First-principles data

W (110), bare, pentakis(dimethylamido)tantalum adsorbed on a full inhibitor layer of acetic acid (bound by AcOH → C2H3O2* + ½ H2; 7.4 per nm²), 1.48 nm² surface unit cell by transition-state theory on optB88-vdW//r2SCAN+rVV10 (remark: not checked against measurements; with estimated vibrations) → log10 of the rate constant of molecular desorption in s⁻¹ (150 °C) 11.0, log10 of the rate constant of molecular desorption in s⁻¹ (250 °C) 12.7
amorphous SiO2 with 4.1 OH per nm², H2 adsorbed on a full inhibitor layer of (diethylamino)trimethylsilane (bound by SiMe3(NEt2) + H* → SiC3H9* + C4H11N; 2.8 per nm²), 1.45 nm² cell by transition-state theory on HSE06-D3(BJ)//r2SCAN+rVV10 (remark: r2SCAN+rVV10 missed its lab check on layers' densities and losses; one patch of a glass that a learned potential made; the slab has a lower form) → log10 of the rate constant of molecular desorption in s⁻¹ (150 °C) 11.6, log10 of the rate constant of molecular desorption in s⁻¹ (250 °C) 11.6, log10 of the rate constant of molecular desorption in s⁻¹ (350 °C) 11.5, log10 of the rate constant of molecular desorption in s⁻¹ (450 °C) 11.4
amorphous Ta₂O₅ surface with an OH density of 4.7 nm⁻², tetrakis(dimethylamido)hafnium adsorbed on a full inhibitor layer of butylphosphonic acid (bound by BuPO3H2 + OH* → PC4H10O3* + H2O; 4.7 per nm²), less one molecule per cell,, 1.27 nm² surface unit cell by transition-state theory on rev-vdW-DF2//r2SCAN+rVV10 (remark: not checked against measurements; one patch of a glass that a learned potential made; the reference layer relaxed to a lower form; the slab has a lower form; with estimated vibrations) → log10 of the rate constant of molecular desorption in s⁻¹ (150 °C) 11.8
bare Cu(111), tetrakis(dimethylamido)hafnium adsorbed on a full inhibitor layer of pyridine (bound by pyridine → C5H4N* + ½ H2; 4.7 per nm²), 1.48 nm² cell by transition-state theory on r2SCAN+rVV10 (remark: not checked against measurements; with estimated vibrations) → log10 of the rate constant of molecular desorption in s⁻¹ (150 °C) 12.7
amorphous Al₂O₃ surface with an OH density of 7.2 nm⁻², MoO2Cl2 adsorbed on a full inhibitor layer of hexamethyldisilazane (bound by SiMe3(NHSiMe3) + H* → SiC3H9* + SiC3H11N; 2.7 per nm²), 1.11 nm² surface unit cell by transition-state theory on HSE06-D3(BJ)//r2SCAN+rVV10 (remark: not checked against measurements; one patch of a glass that a learned potential made; the slab has a lower form; with estimated vibrations) → log10 of the rate constant of molecular desorption in s⁻¹ (250 °C) 12.1
AlN(0001), with NH2 on three in four of the top Al atoms and NH3 on the rest, carrying the product of N-H* + MoOCl4 → N-MoOCl3* + HCl, H2 adsorbed, 1.00 nm² cell by transition-state theory on rev-vdW-DF2//r2SCAN+rVV10 (remark: not checked against measurements; the polar slab has an unscreened field; the precursor's own reaction is doubtful; the reference surface relaxed to a lower form) → log10 of the rate constant of molecular desorption in s⁻¹ (150 °C) 12.8, log10 of the rate constant of molecular desorption in s⁻¹ (250 °C) 12.7, log10 of the rate constant of molecular desorption in s⁻¹ (350 °C) 12.7, log10 of the rate constant of molecular desorption in s⁻¹ (450 °C) 12.6
amorphous TiO₂ surface of 4.1 OH/nm² carrying the O-MoO₂Cl* product of the MoO₂Cl₂ step O-H* + MoO₂Cl₂ → O-MoO₂Cl* + HCl, H2 adsorbed, 1.46 nm² surface unit cell by transition-state theory on HSE06-D3(BJ)//r2SCAN+rVV10 (remark: not checked against measurements; one patch of a glass that a learned potential made; the precursor's own reaction is doubtful) → log10 of the rate constant of molecular desorption in s⁻¹ (150 °C) 12.2, log10 of the rate constant of molecular desorption in s⁻¹ (250 °C) 12.2, log10 of the rate constant of molecular desorption in s⁻¹ (350 °C) 12.1, log10 of the rate constant of molecular desorption in s⁻¹ (450 °C) 12.1
amorphous Si₃N₄ with 4.3 NH₂ and 4.3 NH per 100 Å² of surface, (1-ethyl-1,4-cyclohexadiene)(ethylbenzene)ruthenium adsorbed on a full inhibitor layer of acetylacetone (enol) (bound by Hacac + NH2* → C5H7O2* + NH3; 3.4 per nm²), less one molecule per cell,, 1.16 nm² surface unit cell by transition-state theory on rev-vdW-DF2//r2SCAN+rVV10 (remark: not checked against measurements; one patch of a glass that a learned potential made; the slab has a lower form; with estimated vibrations) → log10 of the rate constant of molecular desorption in s⁻¹ (150 °C) 11.8
Ru (0001), bare, tricarbonyl(2,3-dimethylbutadiene)ruthenium adsorbed on a full inhibitor layer of ethanol (bound by EtOH → C2H5O* + ½ H2; 5.7 per nm²), 1.57 nm² surface unit cell by transition-state theory on optB88-vdW//r2SCAN+rVV10 (remark: not checked against measurements; with estimated vibrations) → log10 of the rate constant of molecular desorption in s⁻¹ (150 °C) 12.7
amorphous HfO2 with 6.7 OH per nm², tricarbonyl(trimethylenemethane)ruthenium adsorbed on a full inhibitor layer of butanethiol (bound by BuSH + OH* → C4H9S* + H2O; 3.3 per nm²), 1.19 nm² cell by transition-state theory on rev-vdW-DF2//r2SCAN+rVV10 (remark: not checked against measurements; one patch of a glass that a learned potential made; with estimated vibrations) → log10 of the rate constant of molecular desorption in s⁻¹ (150 °C) 12.3
Mo (110), bare, HfCl4 adsorbed on a full inhibitor layer of butanethiol (bound by BuSH → C4H9S* + ½ H2; 5.9 per nm²), less one molecule per cell,, 1.54 nm² surface unit cell by transition-state theory on optB88-vdW//r2SCAN+rVV10 (remark: not checked against measurements; it binds more strongly between the inhibitors; rates may be too high at low temperature; the adsorbed precursor has a lower state, perhaps behind a barrier; with estimated vibrations) → log10 of the rate constant of molecular desorption in s⁻¹ (150 °C) 10.6, log10 of the rate constant of molecular desorption in s⁻¹ (250 °C) 11.8, log10 of the rate constant of molecular desorption in s⁻¹ (350 °C) 12.5
Si0.5Ge0.5(100)-(2×1), with one H on each dimer atom, BCl3 adsorbed, 1.22 nm² cell by transition-state theory on HSE06-D3(BJ)//r2SCAN+rVV10 (remark: not checked against measurements; one random arrangement of the alloy) → log10 of the rate constant of molecular desorption in s⁻¹ (150 °C) 12.0, log10 of the rate constant of molecular desorption in s⁻¹ (250 °C) 12.7, log10 of the rate constant of molecular desorption in s⁻¹ (350 °C) 13.1
clean TiN(100), (1-ethyl-1,4-cyclohexadiene)(ethylbenzene)ruthenium adsorbed on a full inhibitor layer of trimethoxy(propyl)silane (bound by Si(nPr)(OMe)3 → SiC5H13O2* + CH3O*; 1.7 per nm²), 1.78 nm² surface unit cell by transition-state theory on r2SCAN+rVV10 (remark: not checked against measurements; its electronic state is in doubt; with estimated vibrations) → log10 of the rate constant of molecular desorption in s⁻¹ (150 °C) 12.2